{"formula": "AuLiGa", "sg": "F-43m", "xc": "DFT-PBEsol", "mass per unit volume [g/cc]": 8.375, "mean nearest-neighbour (NN) spacing [angstrom]": 2.602, "unit-cell parameter a [angstrom]": 6.009, "average Li-site bond length (4 nearest neighbors) [angstrom]": 2.602}
{"formula": "HfY2GeO7", "sg": "Cm, No. 8", "case": "-0.8% uniaxial strain along [010]", "xc": "DFT-PBEsol", "low-frequency dielectric constant": 10.1}
{"formula": "ordered In0.25Ga0.25Al0.5Sb", "sg": "P-42m, No. 111", "xc": "DFT-PBEsol", "remark": "without LO-TO splitting", "maximum zone-center phonon frequency (no LO-TO splitting) [cm^-1]": 311}
{"formula": "FePdAsCl", "sg": "Pmm2", "xc": "DFT-PBEsol", "electronic DOS in a window of about ±0.2 eV centered on the Fermi energy [states/eV per atom]": 0.864, "mean Fermi velocity ⟨vF⟩ [10⁵ m/s]": 1.982, "spin polarisation in the vicinity of the Fermi level [%]": -39.36, "largest local spin magnetic moment μ_spin [μ_B]": 2.772}